Calculated properties

Within WC, elemental bismuth-II (remark: doubtful) is found to have a mean Fermi velocity of 11.68 10⁵ m/s.

Within DFT (PBE), hexagonal ordered Hf$_{0.5}$Zr$_{0.5}$N (P$\bar{6}$m2) ((0001) in-plane biaxial strain of -2%) (remark: doubtful) is found to have a mean Fermi velocity of 4.888 10⁵ m/s.

orthorhombic Ta-Zn-Sn compound Ta$_{2}$ZnSn (Pmmm) ((001) in-plane biaxial strain of -0.8%) was studied in DFT (PBE) (remark: doubtful), where its mean Fermi velocity equals 4.341 10⁵ m/s.

cubic Li-Cu-In compound LiCuIn$_{2}$ (F$\bar{4}$3m) was studied in DFT-LDA (remark: doubtful), where its mean Fermi velocity equals 11.17 10⁵ m/s.

Within r2SCAN meta-GGA, TaZrCu (I4mm) (remark: doubtful) is found to have a mean Fermi velocity of 3.241 10⁵ m/s.

hexagonal Ag-Hg compound Ag$_{2}$Hg (P$\bar{6}$m2) was studied in r2SCAN meta-GGA (remark: doubtful), where its mean Fermi velocity equals 12.57 10⁵ m/s.

CuAl2 (I4/mmm) was studied in PBE+SOC (remark: doubtful), where its mean Fermi velocity equals 10.26 10⁵ m/s.

Within SCAN, tetragonal Ti-Pt-Ag compound Ti$_{2}$PtAg (P4/mmm) (remark: doubtful) is found to have a mean Fermi velocity of 3.161 10⁵ m/s.

L12 Ni$_{3}$Ge (under 4 GPa) was studied in DFT (PBE), where its mean Fermi velocity equals 1.647 10⁵ m/s.

tetragonal Pd-In-Sn compound Pd$_{2}$InSn (P4/mmm) was studied in DFT (PBEsol), where its mean Fermi velocity equals 8.348 10⁵ m/s.

orthorhombic ordered HfSi$_{0.5}$Ge$_{0.5}$ (Pmmm) was studied in vdW-DF-cx (remark: doubtful), where its mean Fermi velocity equals 4.312 10⁵ m/s.

Within DFT (PBEsol), HfTiSi2 (Cmmm) (remark: doubtful) is found to have a mean Fermi velocity of 4.043 10⁵ m/s.

Cu3Au-type Pt$_{3}$Ti was studied in WC, where its mean Fermi velocity equals 2.791 10⁵ m/s.

Within DFT-LDA, body-centered cubic metallic silver is found to have a mean Fermi velocity of 13.93 10⁵ m/s.

TiTaRu2 (Fm-3m) (at 12 GPa) was studied in DFT (PBE), where its mean Fermi velocity equals 3.658 10⁵ m/s.

Pt2SbAs (P-6m2) was studied in PW91, where its mean Fermi velocity equals 6.906 10⁵ m/s.